Relaxed structures from a DFT study of Rh(C2H4)2Cp adsorbed on Rh(211) precovered with 1.7 (Cp) per nm²

They can include metastable forms and reference structures, such as a clean host or a free molecule. Learned potentials proposed many of the starting structures, and made any amorphous part.

A slab (C24H28Rh121), relaxed in rev-vdW-DF2 with the first 60 atoms held:
173
Lattice="13.4753 0 0 -2.6951 13.2031 0 0 0 25" pbc="T T F"
Rh 6.738 0 6
Rh -0.27 1.32 6
Rh 6.199 2.641 6
Rh -0.808 3.961 6
Rh 5.66 5.281 6
Rh -1.347 6.601 6
Rh 5.121 7.922 6
Rh -1.887 9.242 6
Rh 4.582 10.562 6
Rh -2.426 11.883 6
Rh 2.156 0.44 6.778
Rh 8.624 1.76 6.778
Rh 1.617 3.081 6.778
Rh 8.085 4.401 6.778
Rh 1.078 5.721 6.778
Rh 7.546 7.042 6.778
Rh 0.539 8.362 6.778
Rh 7.007 9.682 6.778
Rh 0 11.002 6.778
Rh 6.468 12.323 6.778
Rh 11.05 0.88 7.556
Rh 4.043 2.2 7.556
Rh 10.511 3.521 7.556
Rh 3.504 4.841 7.556
Rh 9.972 6.161 7.556
Rh 2.965 7.482 7.556
Rh 9.433 8.802 7.556
Rh 2.426 10.122 7.556
Rh 8.894 11.443 7.556
Rh 1.887 12.763 7.556
Rh 0 0 8.334
Rh 6.468 1.32 8.334
Rh -0.539 2.641 8.334
Rh 5.929 3.961 8.334
Rh -1.078 5.281 8.334
Rh 5.39 6.601 8.334
Rh -1.617 7.922 8.334
Rh 4.851 9.242 8.334
Rh -2.156 10.562 8.334
Rh 4.312 11.883 8.334
Rh 8.894 0.44 9.112
Rh 1.887 1.76 9.112
Rh 8.355 3.081 9.112
Rh 1.347 4.401 9.112
Rh 7.816 5.721 9.112
Rh 0.808 7.042 9.112
Rh 7.277 8.362 9.112
Rh 0.27 9.682 9.112
Rh 6.738 11.002 9.112
Rh -0.269 12.323 9.112
Rh 4.312 0.88 9.89
Rh 10.78 2.2 9.89
Rh 3.773 3.521 9.89
Rh 10.241 4.841 9.89
Rh 3.234 6.161 9.89
Rh 9.702 7.482 9.89
Rh 2.695 8.802 9.89
Rh 9.163 10.122 9.89
Rh 2.156 11.443 9.89
Rh 8.624 12.763 9.89
Rh 11.574 9.241 10.65
Rh 4.571 10.557 10.649
Rh 13.184 1.323 10.67
Rh 6.177 2.635 10.653
Rh 12.656 3.964 10.682
Rh 5.652 5.291 10.654
Rh 12.116 6.6 10.663
Rh 5.105 7.916 10.676
Rh 11.038 11.879 10.654
Rh 4.024 13.185 10.659
Rh 2.142 0.437 11.389
Rh 8.594 1.75 11.398
Rh 1.582 3.072 11.402
Rh 8.048 4.403 11.414
Rh 1.042 5.728 11.399
Rh 7.509 7.033 11.42
Rh 0.507 8.373 11.407
Rh 6.993 9.69 11.406
Rh -0.011 10.994 11.409
Rh 6.455 12.305 11.411
Rh 11.063 0.859 12.197
Rh 4.036 2.204 12.197
Rh 10.507 3.516 12.16
Rh 3.504 4.832 12.178
Rh 9.964 6.158 12.178
Rh 2.962 7.521 12.187
Rh 9.428 8.814 12.182
Rh 2.423 10.14 12.185
Rh 8.899 11.443 12.185
Rh 1.878 12.762 12.218
Rh 6.453 1.292 13.014
Rh 5.915 3.944 13.013
Rh 11.83 7.935 13.021
Rh 4.862 9.271 13.011
Rh -2.155 10.564 13.02
Rh 4.3 11.868 13.024
Rh -2.683 13.196 13.012
Rh 12.921 2.601 13.24
Rh 12.352 5.292 13.238
Rh 5.359 6.631 13.208
Rh 8.859 0.42 13.663
Rh 1.894 1.756 13.684
Rh 8.272 3.067 13.721
Rh 1.306 4.382 13.706
Rh 0.769 7.057 13.659
Rh 7.287 8.363 13.669
Rh -0.307 12.343 13.67
Rh 7.731 5.674 13.828
Rh 0.2 9.668 13.811
Rh 6.687 10.999 13.872
Rh 10.624 2.205 14.408
Rh 10.09 4.79 14.431
Rh 3.09 6.146 14.367
Rh 9.65 7.451 14.396
Rh 4.222 0.911 14.514
Rh 3.813 3.611 14.518
Rh 2.634 8.81 14.456
Rh 9.133 10.085 14.454
Rh 2.057 11.448 14.478
Rh 8.594 12.757 14.461
Rh 6.171 2.527 15.421
C 5.685 6.719 15.409
C -0.353 2.831 15.462
C 0.286 4.177 15.482
C -0.847 5.144 15.465
H 8.23 0.672 15.57
H 5.921 7.775 15.613
C 6.725 5.698 15.699
H 0.218 1.959 15.803
H -0.681 6.171 15.81
C 4.385 6.222 15.926
C 11.738 2.985 15.971
C 11.428 4.438 15.976
C 0.324 9.588 15.964
C 6.961 11.041 16.049
H 1.083 4.349 16.23
C 4.564 4.787 16.224
H -0.7 9.309 16.238
C 0.827 10.947 16.236
C 7.459 1.017 16.279
C 6.018 4.506 16.287
H 7.591 6.045 16.287
C 1.46 8.682 16.259
C 7.999 10.011 16.293
C 7.632 12.337 16.326
H 5.925 10.872 16.371
C 3.588 1.353 16.485
H 2.755 2.074 16.487
C 9.257 10.658 16.549
H 0.15 11.761 16.489
C 9.029 12.1 16.549
H 3.834 6.846 16.65
H 1.318 7.644 16.567
H 7.759 8.989 16.589
C 2.616 9.475 16.57
C 2.22 10.884 16.576
H 9.791 0.005 16.699
H 6.861 0.199 16.682
H 8.561 2.824 16.733
H 3.248 0.368 16.83
H 11.402 2.355 16.81
H 10.875 4.87 16.825
C 7.681 2.218 16.968
H 3.915 4.361 17
H 10.132 10.188 16.999
H 9.73 12.813 16.985
C 4.84 1.837 17.062
H 3.522 9.115 17.062
H 2.779 11.657 17.105
H 6.386 4.259 17.292
H 5.399 1.063 17.599
H 4.775 2.749 17.668
H 7.238 2.385 17.954

A slab (C24H28Rh121), relaxed in rev-vdW-DF2 with the first 60 atoms held:
173
Lattice="13.4753 0 0 -2.6951 13.2031 0 0 0 25" pbc="T T F"
Rh 6.738 0 6
Rh -0.27 1.32 6
Rh 6.199 2.641 6
Rh -0.808 3.961 6
Rh 5.66 5.281 6
Rh -1.347 6.601 6
Rh 5.121 7.922 6
Rh -1.887 9.242 6
Rh 4.582 10.562 6
Rh -2.426 11.883 6
Rh 2.156 0.44 6.778
Rh 8.624 1.76 6.778
Rh 1.617 3.081 6.778
Rh 8.085 4.401 6.778
Rh 1.078 5.721 6.778
Rh 7.546 7.042 6.778
Rh 0.539 8.362 6.778
Rh 7.007 9.682 6.778
Rh 0 11.002 6.778
Rh 6.468 12.323 6.778
Rh 11.05 0.88 7.556
Rh 4.043 2.2 7.556
Rh 10.511 3.521 7.556
Rh 3.504 4.841 7.556
Rh 9.972 6.161 7.556
Rh 2.965 7.482 7.556
Rh 9.433 8.802 7.556
Rh 2.426 10.122 7.556
Rh 8.894 11.443 7.556
Rh 1.887 12.763 7.556
Rh 0 0 8.334
Rh 6.468 1.32 8.334
Rh -0.539 2.641 8.334
Rh 5.929 3.961 8.334
Rh -1.078 5.281 8.334
Rh 5.39 6.601 8.334
Rh -1.617 7.922 8.334
Rh 4.851 9.242 8.334
Rh -2.156 10.562 8.334
Rh 4.312 11.883 8.334
Rh 8.894 0.44 9.112
Rh 1.887 1.76 9.112
Rh 8.355 3.081 9.112
Rh 1.347 4.401 9.112
Rh 7.816 5.721 9.112
Rh 0.808 7.042 9.112
Rh 7.277 8.362 9.112
Rh 0.27 9.682 9.112
Rh 6.738 11.002 9.112
Rh -0.269 12.323 9.112
Rh 4.312 0.88 9.89
Rh 10.78 2.2 9.89
Rh 3.773 3.521 9.89
Rh 10.241 4.841 9.89
Rh 3.234 6.161 9.89
Rh 9.702 7.482 9.89
Rh 2.695 8.802 9.89
Rh 9.163 10.122 9.89
Rh 2.156 11.443 9.89
Rh 8.624 12.763 9.89
Rh 6.729 0 10.649
Rh 4.564 10.574 10.647
Rh 13.19 1.313 10.653
Rh 6.181 2.643 10.673
Rh 12.644 3.961 10.668
Rh 5.645 5.273 10.665
Rh 12.121 6.602 10.679
Rh 5.112 7.919 10.652
Rh 11.58 9.237 10.664
Rh 11.034 11.875 10.655
Rh 2.14 0.416 11.401
Rh 8.61 1.748 11.407
Rh 1.599 3.071 11.383
Rh 8.048 4.393 11.416
Rh 1.044 5.716 11.396
Rh 7.514 7.04 11.444
Rh 0.508 8.359 11.411
Rh 6.983 9.667 11.423
Rh -0.02 10.999 11.41
Rh 6.457 12.332 11.407
Rh 11.05 0.879 12.184
Rh 4.054 2.167 12.18
Rh 10.517 3.508 12.19
Rh 3.503 4.861 12.173
Rh 9.964 6.156 12.163
Rh 2.956 7.494 12.213
Rh 9.451 8.8 12.173
Rh 2.426 10.135 12.204
Rh 8.893 11.45 12.2
Rh 1.887 12.756 12.176
Rh 6.466 1.291 13.004
Rh 12.931 2.625 13.005
Rh 5.366 6.626 13.033
Rh 4.847 9.282 12.998
Rh 11.302 10.572 13.021
Rh 4.317 11.893 13.029
Rh 10.767 13.193 13.023
Rh 5.905 3.925 13.207
Rh 12.383 5.251 13.234
Rh 11.854 7.929 13.232
Rh 1.819 1.753 13.659
Rh 8.336 3.062 13.669
Rh 1.321 4.371 13.679
Rh 0.819 7.008 13.718
Rh 0.271 9.686 13.669
Rh 6.707 11.017 13.66
Rh 7.7 5.719 13.81
Rh -0.352 12.314 13.809
Rh 8.831 0.43 13.861
Rh 7.199 8.363 13.888
Rh 4.218 0.87 14.445
Rh 10.73 2.2 14.449
Rh 3.626 3.473 14.361
Rh 10.101 4.846 14.409
Rh 9.599 7.417 14.41
Rh 2.668 8.79 14.446
Rh 9.098 10.12 14.42
Rh 3.266 6.068 14.523
Rh 2.071 11.456 14.47
Rh 8.571 12.746 14.469
C 6.224 3.957 15.405
C -1.313 7.781 15.449
Rh 5.046 7.949 15.413
C -0.855 5.463 15.455
C -0.196 6.798 15.487
H 6.854 3.076 15.61
C 6.785 5.302 15.689
H -0.297 4.582 15.793
H -1.14 8.807 15.797
C 4.837 3.908 15.932
C 7.807 8.854 15.89
C 9.053 0.506 16.028
C 11.234 5.635 15.953
C 10.949 7.094 15.951
C -0.264 12.391 15.96
H 8.528 9.749 16.141
C 3.02 0.52 16.229
C 4.439 5.293 16.238
H 0.601 6.954 16.24
H -1.303 12.175 16.235
H 8.026 0.284 16.345
C 9.644 1.843 16.282
H 7.723 5.317 16.27
C 5.677 6.125 16.294
H 2.394 9.166 16.289
C 0.812 11.419 16.255
C 7.451 12.746 16.306
H 8.289 7.974 16.351
H 6.133 10.141 16.386
H 2.411 1.388 16.486
C 6.485 9.104 16.496
C 3.526 9.155 16.479
C 11.358 0.267 16.561
C 4.409 0.36 16.558
C 11.048 1.694 16.55
H 9.045 2.704 16.581
H 4.571 3.116 16.649
H 3.951 10.151 16.603
H 0.596 10.396 16.566
H 7.261 11.73 16.648
C 2.015 12.136 16.573
H 10.892 5.02 16.802
H 10.42 7.535 16.811
H 11.692 2.447 17.007
H 3.697 5.412 17.036
H 9.561 13.055 17.02
H 5.039 1.095 17.062
H 2.872 11.731 17.108
H 5.938 6.474 17.308
C 3.959 8.097 17.31
H 3.279 7.262 17.473
H 6.427 8.773 17.544
H 4.657 8.286 18.128

A slab (C24H28Rh121), relaxed in rev-vdW-DF2 with the first 60 atoms held:
173
Lattice="13.4753 0 0 -2.6951 13.2031 0 0 0 25" pbc="T T F"
Rh 6.738 0 6
Rh -0.27 1.32 6
Rh 6.199 2.641 6
Rh -0.808 3.961 6
Rh 5.66 5.281 6
Rh -1.347 6.601 6
Rh 5.121 7.922 6
Rh -1.887 9.242 6
Rh 4.582 10.562 6
Rh -2.426 11.883 6
Rh 2.156 0.44 6.778
Rh 8.624 1.76 6.778
Rh 1.617 3.081 6.778
Rh 8.085 4.401 6.778
Rh 1.078 5.721 6.778
Rh 7.546 7.042 6.778
Rh 0.539 8.362 6.778
Rh 7.007 9.682 6.778
Rh 0 11.002 6.778
Rh 6.468 12.323 6.778
Rh 11.05 0.88 7.556
Rh 4.043 2.2 7.556
Rh 10.511 3.521 7.556
Rh 3.504 4.841 7.556
Rh 9.972 6.161 7.556
Rh 2.965 7.482 7.556
Rh 9.433 8.802 7.556
Rh 2.426 10.122 7.556
Rh 8.894 11.443 7.556
Rh 1.887 12.763 7.556
Rh 0 0 8.334
Rh 6.468 1.32 8.334
Rh -0.539 2.641 8.334
Rh 5.929 3.961 8.334
Rh -1.078 5.281 8.334
Rh 5.39 6.601 8.334
Rh -1.617 7.922 8.334
Rh 4.851 9.242 8.334
Rh -2.156 10.562 8.334
Rh 4.312 11.883 8.334
Rh 8.894 0.44 9.112
Rh 1.887 1.76 9.112
Rh 8.355 3.081 9.112
Rh 1.347 4.401 9.112
Rh 7.816 5.721 9.112
Rh 0.808 7.042 9.112
Rh 7.277 8.362 9.112
Rh 0.27 9.682 9.112
Rh 6.738 11.002 9.112
Rh -0.269 12.323 9.112
Rh 4.312 0.88 9.89
Rh 10.78 2.2 9.89
Rh 3.773 3.521 9.89
Rh 10.241 4.841 9.89
Rh 3.234 6.161 9.89
Rh 9.702 7.482 9.89
Rh 2.695 8.802 9.89
Rh 9.163 10.122 9.89
Rh 2.156 11.443 9.89
Rh 8.624 12.763 9.89
Rh 6.732 0.002 10.646
Rh 4.565 10.574 10.644
Rh 13.19 1.313 10.652
Rh 6.18 2.642 10.673
Rh 12.644 3.96 10.666
Rh 5.644 5.273 10.665
Rh 12.121 6.603 10.679
Rh 5.111 7.92 10.651
Rh 11.581 9.236 10.664
Rh 11.034 11.875 10.653
Rh 2.14 0.41 11.409
Rh 8.607 1.749 11.41
Rh 1.6 3.07 11.384
Rh 8.047 4.393 11.416
Rh 1.043 5.714 11.395
Rh 7.514 7.042 11.443
Rh 0.509 8.358 11.412
Rh 6.983 9.666 11.423
Rh -0.023 11.005 11.421
Rh 6.451 12.331 11.411
Rh 11.05 0.877 12.185
Rh 4.053 2.162 12.183
Rh 10.517 3.506 12.19
Rh 3.505 4.859 12.176
Rh 9.964 6.158 12.163
Rh 2.957 7.489 12.212
Rh 9.451 8.8 12.175
Rh 2.422 10.129 12.191
Rh 8.892 11.45 12.2
Rh 1.885 12.758 12.172
Rh 6.46 1.289 13.009
Rh 12.931 2.626 13.002
Rh 5.365 6.629 13.035
Rh 4.843 9.283 12.995
Rh 11.297 10.568 13.013
Rh 4.314 11.894 13.023
Rh 10.763 13.191 13.006
Rh 5.908 3.93 13.201
Rh 12.382 5.248 13.23
Rh -1.618 7.928 13.238
Rh 1.82 1.758 13.654
Rh 8.336 3.062 13.67
Rh 1.325 4.369 13.68
Rh 0.82 7.004 13.717
Rh 0.275 9.689 13.666
Rh 6.705 11.016 13.66
Rh 7.703 5.727 13.805
Rh 8.829 0.432 13.86
Rh 7.197 8.365 13.893
Rh -0.355 12.311 13.882
Rh 3.637 3.474 14.366
Rh 10.099 4.845 14.406
Rh 9.602 7.418 14.413
Rh 2.658 8.791 14.445
Rh 9.1 10.12 14.422
Rh 2.116 11.454 14.438
Rh 4.235 0.878 14.463
Rh 10.731 2.199 14.451
Rh 3.269 6.068 14.524
Rh 8.568 12.745 14.472
C 6.253 3.978 15.396
Rh 5.036 7.965 15.416
C -0.854 5.443 15.451
C -0.192 6.776 15.486
C -1.308 7.76 15.451
H 6.897 3.108 15.605
C 6.794 5.33 15.686
H -0.298 4.559 15.785
H -1.125 8.777 15.812
C 4.869 3.904 15.925
C 7.787 8.868 15.894
C -0.727 13.045 15.946
H 0.924 0.141 16.038
C 9.045 0.512 16.026
C 11.236 5.616 15.952
C 10.951 7.075 15.952
C -0.255 11.695 15.997
H 8.509 9.765 16.137
C 4.447 5.284 16.233
H 0.605 6.929 16.238
H -0.903 10.836 16.168
H 8.017 0.295 16.34
C 3.096 0.732 16.282
C 9.645 1.844 16.281
H 7.73 5.357 16.27
C 5.672 6.137 16.289
H 2.337 9.105 16.285
C 1.187 11.705 16.325
C 7.436 12.744 16.304
H 8.27 7.992 16.361
H 6.109 10.158 16.381
C 6.466 9.125 16.499
C 3.471 9.155 16.477
C 1.561 13.114 16.501
C 11.346 0.255 16.566
C 11.047 1.685 16.553
H 9.051 2.708 16.583
H 4.64 3.103 16.647
H 3.839 10.175 16.614
H 7.239 11.729 16.643
H 2.933 1.72 16.714
H 10.893 4.999 16.799
H 10.423 7.515 16.813
H 5.146 0.222 17.049
H 11.693 2.435 17.014
H 3.705 5.392 17.032
H 1.603 10.938 16.985
H 9.536 13.035 17.042
H 5.926 6.485 17.305
C 3.948 8.112 17.307
H 3.298 7.252 17.474
H 6.41 8.801 17.55
H 4.634 8.331 18.127

A slab (C24H28Rh121), relaxed in rev-vdW-DF2 with the first 60 atoms held:
173
Lattice="13.4753 0 0 -2.6951 13.2031 0 0 0 25" pbc="T T F"
Rh 6.738 0 6
Rh -0.27 1.32 6
Rh 6.199 2.641 6
Rh -0.808 3.961 6
Rh 5.66 5.281 6
Rh -1.347 6.601 6
Rh 5.121 7.922 6
Rh -1.887 9.242 6
Rh 4.582 10.562 6
Rh -2.426 11.883 6
Rh 2.156 0.44 6.778
Rh 8.624 1.76 6.778
Rh 1.617 3.081 6.778
Rh 8.085 4.401 6.778
Rh 1.078 5.721 6.778
Rh 7.546 7.042 6.778
Rh 0.539 8.362 6.778
Rh 7.007 9.682 6.778
Rh 0 11.002 6.778
Rh 6.468 12.323 6.778
Rh 11.05 0.88 7.556
Rh 4.043 2.2 7.556
Rh 10.511 3.521 7.556
Rh 3.504 4.841 7.556
Rh 9.972 6.161 7.556
Rh 2.965 7.482 7.556
Rh 9.433 8.802 7.556
Rh 2.426 10.122 7.556
Rh 8.894 11.443 7.556
Rh 1.887 12.763 7.556
Rh 0 0 8.334
Rh 6.468 1.32 8.334
Rh -0.539 2.641 8.334
Rh 5.929 3.961 8.334
Rh -1.078 5.281 8.334
Rh 5.39 6.601 8.334
Rh -1.617 7.922 8.334
Rh 4.851 9.242 8.334
Rh -2.156 10.562 8.334
Rh 4.312 11.883 8.334
Rh 8.894 0.44 9.112
Rh 1.887 1.76 9.112
Rh 8.355 3.081 9.112
Rh 1.347 4.401 9.112
Rh 7.816 5.721 9.112
Rh 0.808 7.042 9.112
Rh 7.277 8.362 9.112
Rh 0.27 9.682 9.112
Rh 6.738 11.002 9.112
Rh -0.269 12.323 9.112
Rh 4.312 0.88 9.89
Rh 10.78 2.2 9.89
Rh 3.773 3.521 9.89
Rh 10.241 4.841 9.89
Rh 3.234 6.161 9.89
Rh 9.702 7.482 9.89
Rh 2.695 8.802 9.89
Rh 9.163 10.122 9.89
Rh 2.156 11.443 9.89
Rh 8.624 12.763 9.89
Rh 6.175 2.635 10.649
Rh 5.651 5.295 10.643
Rh 11.575 9.24 10.648
Rh 4.574 10.556 10.646
Rh 4.023 13.181 10.649
Rh 13.184 1.32 10.672
Rh 12.659 3.965 10.68
Rh 12.119 6.599 10.663
Rh 5.102 7.918 10.678
Rh 11.038 11.879 10.655
Rh 2.147 0.436 11.389
Rh 8.602 1.752 11.387
Rh 1.585 3.065 11.403
Rh 8.049 4.404 11.405
Rh 1.046 5.723 11.403
Rh 7.508 7.035 11.418
Rh 0.508 8.377 11.418
Rh 6.987 9.689 11.41
Rh -0.009 10.991 11.424
Rh 6.45 12.305 11.417
Rh 11.063 0.856 12.201
Rh 4.041 2.198 12.216
Rh 10.498 3.514 12.165
Rh 3.502 4.833 12.173
Rh 9.967 6.161 12.178
Rh 2.961 7.517 12.191
Rh 9.426 8.815 12.18
Rh 2.422 10.133 12.187
Rh 8.896 11.444 12.186
Rh 1.879 12.771 12.232
Rh 6.459 1.291 12.97
Rh 5.92 3.95 12.995
Rh 11.826 7.931 13.003
Rh 4.85 9.267 13.022
Rh 11.311 10.562 13.011
Rh 4.299 11.868 13.012
Rh -2.683 13.192 13.014
Rh 12.916 2.597 13.232
Rh 12.357 5.286 13.235
Rh 5.355 6.626 13.212
Rh 8.855 0.422 13.67
Rh 1.889 1.76 13.677
Rh 8.283 3.067 13.725
Rh 1.31 4.37 13.712
Rh 0.769 7.043 13.653
Rh 7.282 8.363 13.666
Rh -0.298 12.331 13.666
Rh 7.739 5.688 13.813
Rh 0.186 9.678 13.884
Rh 6.681 11 13.868
Rh 10.617 2.204 14.414
Rh 10.095 4.796 14.43
Rh 3.097 6.125 14.378
Rh 9.652 7.457 14.396
Rh 3.828 3.611 14.522
Rh 2.624 8.784 14.477
Rh 9.127 10.085 14.457
Rh 2.128 11.44 14.458
Rh 8.59 12.757 14.466
Rh 4.185 0.9 14.636
Rh 6.262 2.587 15.283
C 5.659 6.675 15.415
C -0.403 2.812 15.463
C 0.275 4.139 15.479
C -0.835 5.132 15.464
H 8.144 0.601 15.649
H 5.834 7.741 15.623
C 6.76 5.716 15.689
H 0.132 1.917 15.795
H -0.636 6.15 15.814
C 4.395 6.1 15.944
C 0.09 8.899 15.943
C 11.7 3.003 15.986
C 11.425 4.461 15.983
H -0.794 8.269 16.049
C 0.061 10.327 16.005
C 6.941 11.043 16.043
C 7.255 0.906 16.226
H 1.074 4.288 16.23
C 4.661 4.67 16.243
H -0.853 10.906 16.153
C 2.82 0.781 16.324
H 2.071 1.578 16.318
C 6.136 4.48 16.274
H 7.609 6.113 16.271
C 1.46 8.458 16.276
C 7.976 10.012 16.289
C 1.411 10.822 16.346
C 7.612 12.338 16.324
H 6.551 0.09 16.393
H 5.904 10.876 16.36
H -0.291 12.98 16.434
C 2.255 9.632 16.515
H 7.731 8.989 16.58
C 9.234 10.655 16.553
C 9.008 12.098 16.555
H 9.77 0.006 16.696
H 3.836 6.691 16.691
H 1.662 7.47 16.695
C 4.118 1.082 16.79
H 11.354 2.384 16.83
H 10.88 4.915 16.826
H 10.102 10.181 17.013
H 1.531 11.677 17.016
H 9.704 12.809 17.003
C 7.353 2.026 17.061
H 4.333 2.09 17.15
H 8.284 2.602 17.094
H 4.073 4.214 17.053
H 3.192 9.649 17.073
H 4.734 0.31 17.255
H 6.548 4.234 17.26
H 6.703 2.13 17.936

A slab (C24H28Rh121), relaxed in rev-vdW-DF2 with the first 60 atoms held:
173
Lattice="13.4753 0 0 -2.6951 13.2031 0 0 0 25" pbc="T T F"
Rh 6.738 0 6
Rh -0.27 1.32 6
Rh 6.199 2.641 6
Rh -0.808 3.961 6
Rh 5.66 5.281 6
Rh -1.347 6.601 6
Rh 5.121 7.922 6
Rh -1.887 9.242 6
Rh 4.582 10.562 6
Rh -2.426 11.883 6
Rh 2.156 0.44 6.778
Rh 8.624 1.76 6.778
Rh 1.617 3.081 6.778
Rh 8.085 4.401 6.778
Rh 1.078 5.721 6.778
Rh 7.546 7.042 6.778
Rh 0.539 8.362 6.778
Rh 7.007 9.682 6.778
Rh 0 11.002 6.778
Rh 6.468 12.323 6.778
Rh 11.05 0.88 7.556
Rh 4.043 2.2 7.556
Rh 10.511 3.521 7.556
Rh 3.504 4.841 7.556
Rh 9.972 6.161 7.556
Rh 2.965 7.482 7.556
Rh 9.433 8.802 7.556
Rh 2.426 10.122 7.556
Rh 8.894 11.443 7.556
Rh 1.887 12.763 7.556
Rh 0 0 8.334
Rh 6.468 1.32 8.334
Rh -0.539 2.641 8.334
Rh 5.929 3.961 8.334
Rh -1.078 5.281 8.334
Rh 5.39 6.601 8.334
Rh -1.617 7.922 8.334
Rh 4.851 9.242 8.334
Rh -2.156 10.562 8.334
Rh 4.312 11.883 8.334
Rh 8.894 0.44 9.112
Rh 1.887 1.76 9.112
Rh 8.355 3.081 9.112
Rh 1.347 4.401 9.112
Rh 7.816 5.721 9.112
Rh 0.808 7.042 9.112
Rh 7.277 8.362 9.112
Rh 0.27 9.682 9.112
Rh 6.738 11.002 9.112
Rh -0.269 12.323 9.112
Rh 4.312 0.88 9.89
Rh 10.78 2.2 9.89
Rh 3.773 3.521 9.89
Rh 10.241 4.841 9.89
Rh 3.234 6.161 9.89
Rh 9.702 7.482 9.89
Rh 2.695 8.802 9.89
Rh 9.163 10.122 9.89
Rh 2.156 11.443 9.89
Rh 8.624 12.763 9.89
Rh 13.184 1.321 10.645
Rh 6.177 2.636 10.648
Rh 12.651 3.958 10.645
Rh 5.647 5.282 10.644
Rh 11.04 11.88 10.636
Rh 12.104 6.598 10.673
Rh 5.109 7.92 10.656
Rh 11.565 9.233 10.655
Rh 4.567 10.559 10.68
Rh 4.022 13.193 10.665
Rh 2.135 0.445 11.397
Rh 8.603 1.748 11.394
Rh 1.592 3.081 11.414
Rh 8.064 4.405 11.392
Rh 1.051 5.709 11.418
Rh 7.523 7.044 11.401
Rh 0.512 8.343 11.396
Rh 6.978 9.675 11.409
Rh -0.022 10.997 11.395
Rh 6.434 12.31 11.403
Rh 11.05 0.861 12.197
Rh 4.042 2.208 12.186
Rh 10.513 3.535 12.191
Rh 3.486 4.824 12.199
Rh 9.969 6.172 12.202
Rh 2.975 7.466 12.168
Rh 9.431 8.809 12.249
Rh 2.428 10.132 12.156
Rh 8.885 11.443 12.201
Rh 1.9 12.782 12.202
Rh 0.012 0.008 12.974
Rh 6.466 1.326 13.002
Rh 12.933 2.64 12.994
Rh 5.932 3.961 13.015
Rh 12.374 5.288 13.031
Rh 5.377 6.587 13.029
Rh 11.314 10.568 12.979
Rh 11.838 7.921 13.066
Rh 4.833 9.215 13.208
Rh 4.303 11.913 13.244
Rh 8.927 0.462 13.693
Rh 1.848 1.75 13.688
Rh 8.339 3.056 13.665
Rh 7.771 5.706 13.67
Rh 0.76 7.004 13.721
Rh 7.278 8.36 13.682
Rh 0.203 9.689 13.673
Rh 6.722 10.999 13.712
Rh -0.294 12.331 13.69
Rh 1.269 4.386 13.832
Rh 10.727 2.206 14.398
Rh 3.163 6.156 14.405
Rh 2.56 8.777 14.396
Rh 2.026 11.38 14.42
Rh 4.303 0.897 14.479
Rh 3.774 3.521 14.476
Rh 10.189 4.801 14.504
Rh 9.197 10.162 14.505
Rh 8.641 12.808 14.54
Rh 9.597 7.446 14.566
C 5 9.403 15.434
C 5.658 10.734 15.453
C 4.548 11.725 15.457
H -0.538 3.566 15.608
Rh -1.278 6.779 15.555
C 0.366 4.191 15.721
H 5.564 8.523 15.767
H -0.367 9.421 15.786
H -1.903 12.706 15.832
H 4.755 12.739 15.817
C 3.632 9.578 15.972
C 3.342 11.035 15.982
C 10.577 12.32 16.062
C 5.295 1.71 16.243
H 1.147 3.595 16.22
H 8.063 4.225 16.245
C 8.825 5.004 16.201
C 8.499 6.447 16.228
H 6.441 10.864 16.212
C 10.262 10.909 16.222
H 6.315 1.332 16.3
C 4.979 3.146 16.251
H 5.735 3.927 16.322
H 7.475 6.814 16.309
H 0.979 8.242 16.269
C -0.092 8.466 16.271
H 11.029 10.16 16.418
C 0.081 5.444 16.475
C 9.466 13.111 16.483
C 8.868 10.826 16.583
C 4.105 1.004 16.66
C 3.602 3.285 16.659
C 10.174 4.844 16.665
H 1.005 6.011 16.695
C 9.649 7.14 16.735
C 8.361 12.207 16.659
H 12.197 0.964 16.751
C 3.067 1.968 16.829
H 3.305 8.952 16.816
H 2.807 11.466 16.843
H 3.134 4.195 17.031
C 10.709 6.157 17.04
H 1.351 13.181 17.017
H 2.041 1.734 17.112
H 10.576 3.915 17.073
H 8.394 9.995 17.107
H 7.407 12.489 17.102
H 9.597 8.109 17.231
C -0.893 7.98 17.311
H -0.427 5.208 17.431
H 11.684 8.521 17.615
H 11.218 6.215 18.006
H -0.442 7.368 18.096
